Computed values

geikielite (magnesium titanium trioxide); PBEsol; lowest optical phonon frequency at Γ (imaginary shown as negative) 223.4 cm^-1; mean electronic dielectric constant ε∞ 4.743; long-wavelength refractive index n∞ averaged over polarisation directions 2.178; extraordinary minus ordinary refractive index -0.301 [expt.: refractive index 2.19 (geikielite (hexagonal), mean index)]
Al₄As₃P (space group P3m1, no. 156); GFN1-xTB (tight binding); lowest optical phonon frequency at Γ (imaginary shown as negative) 40.38 cm^-1
PbBiO₂Cl (space group Cmcm, no. 63), -3% biaxial strain in the (100) plane; PBEsol; lowest optical phonon frequency at Γ (imaginary shown as negative) 71.26 cm^-1; mean electronic dielectric constant ε∞ 6.221; long-wavelength refractive index n∞ averaged over polarisation directions 2.494
InAlO₃ (space group R3c, no. 161); MACE-MPA-0 (machine-learned potential); lowest optical phonon frequency at Γ (imaginary shown as negative) 139.5 cm^-1
cesium chlorostannate (space group Fm3̄m, no. 225), at 1 GPa; CHGNet 0.3.0 (machine-learned potential); lowest optical phonon frequency at Γ (imaginary shown as negative) 47.46 cm^-1
Zr2CN (space group P4/mmm), +3% biaxial strain in the (100) plane; PET-MAD-S 1.6 (machine-learned potential); lowest optical phonon frequency at Γ (imaginary shown as negative) 178.5 cm^-1
CoCu (space group C2/m); PET-OMat-S (machine-learned potential); lowest optical phonon frequency at Γ (imaginary shown as negative) 96.58 cm^-1
YAl5N6 (space group R32); PBE; lowest optical phonon frequency at Γ (imaginary shown as negative) -217.4 cm^-1; mean electronic dielectric constant ε∞ 5.396; long-wavelength refractive index n∞ averaged over polarisation directions 2.323; extraordinary minus ordinary refractive index 0.164
GeSiO₄ (space group Cmmm, no. 65), -0.75% biaxial strain in the (001) plane; rigid-ion Morse (force field); lowest optical phonon frequency at Γ (imaginary shown as negative) 179.2 cm^-1
Ba₂ZrHfO₆ (space group Fm3̄m, no. 225), on the lattice of Ba2ZrTiO6; PBE; lowest optical phonon frequency at Γ (imaginary shown as negative) -77.29 cm^-1
InGaSeTe (space group P6̄m2, no. 187); optB88-vdW; lowest optical phonon frequency at Γ (imaginary shown as negative) 28.59 cm^-1
Sc₂InGa₃N₆ (space group Amm2, no. 38); PET-MAD-S 1.6 (machine-learned potential); lowest optical phonon frequency at Γ (imaginary shown as negative) -113.6 cm^-1
SnSiO₄ (space group F4̄3m, no. 216); SevenNet-0+D3(BJ) (machine-learned potential); lowest optical phonon frequency at Γ (imaginary shown as negative) -119.7 cm^-1
WTiO₄ (space group Cmmm, no. 65); SevenNet-0 (machine-learned potential) (remark: doubtful: it relaxed to a cell whose proportions differ from the given one's by over 8%); lowest optical phonon frequency at Γ (imaginary shown as negative) -149.5 cm^-1
W₂MoN₃ (space group Amm2, no. 38); MACE-MPA-0 (machine-learned potential); lowest optical phonon frequency at Γ (imaginary shown as negative) 114.2 cm^-1
Sn₅Ga₃ (space group R3̄m, no. 166); SevenNet-0 (machine-learned potential) (remark: doubtful: it relaxed to a cell whose proportions differ from the given one's by over 8%); lowest optical phonon frequency at Γ (imaginary shown as negative) -58.63 cm^-1
VIr₂NiSi₄ (space group P4/mmm, no. 123); PET-OMat-S (machine-learned potential); lowest optical phonon frequency at Γ (imaginary shown as negative) 51.70 cm^-1
Rh₄PbAs (space group R3̄m, no. 166); PET-OMat-S (machine-learned potential); lowest optical phonon frequency at Γ (imaginary shown as negative) 69.13 cm^-1
hexagonal diamond elemental silicon, -2.25% biaxial strain in the (0001) plane, other dimensions held; r2SCAN; lowest optical phonon frequency at Γ (imaginary shown as negative) 102.3 cm^-1
Heusler MnPd2Ge (space group Fm-3m); r2SCAN; lowest optical phonon frequency at Γ (imaginary shown as negative) 102.0 cm^-1
AlB2-type NbB2 (space group P6/mmm), +2% uniaxial strain along [0001]; LDA; lowest optical phonon frequency at Γ (imaginary shown as negative) 419.0 cm^-1
fluorite-type cobalt disilicide, -1% biaxial strain in the (001) plane; RPBE; lowest optical phonon frequency at Γ (imaginary shown as negative) 308.7 cm^-1
GeC, sheet, +1.6% uniaxial strain along a shortest lattice vector; GFN1-xTB (tight binding); lowest optical phonon frequency at Γ (imaginary shown as negative) 230.6 cm^-1
CdZn₂OTe₂ (space group Cm, no. 8); MACE-MPA-0 (machine-learned potential); lowest optical phonon frequency at Γ (imaginary shown as negative) -41.41 cm^-1
Al₂B₃N₄As (space group Cm, no. 8); PET-OMAD-S (machine-learned potential); lowest optical phonon frequency at Γ (imaginary shown as negative) 127.0 cm^-1
AlIn (space group P4/mmm, no. 123); LDA; lowest optical phonon frequency at Γ (imaginary shown as negative) 100.9 cm^-1
InGaP₂ (space group R3̄m, no. 166); PBEsol; lowest optical phonon frequency at Γ (imaginary shown as negative) 113.1 cm^-1
GeSi4C5 (space group I-4m2); PET-OMat-S (machine-learned potential); lowest optical phonon frequency at Γ (imaginary shown as negative) 179.8 cm^-1
cubic barium metatitanate (space group Pm3̄m, no. 221); PBEsol; lowest optical phonon frequency at Γ (imaginary shown as negative) -197.3 cm^-1
Ga₅P₂As₂Sb (space group Imm2, no. 44); PET-MAD-S 1.6 (machine-learned potential); lowest optical phonon frequency at Γ (imaginary shown as negative) 57.37 cm^-1
HgZnSe₂ (space group P3m1, no. 156), -1% uniaxial strain along [0001]; SevenNet-l3i5 (machine-learned potential); lowest optical phonon frequency at Γ (imaginary shown as negative) 33.34 cm^-1
tetragonal palladous oxide (space group P4₂/mmc, no. 131); AM05; lowest optical phonon frequency at Γ (imaginary shown as negative) 154.3 cm^-1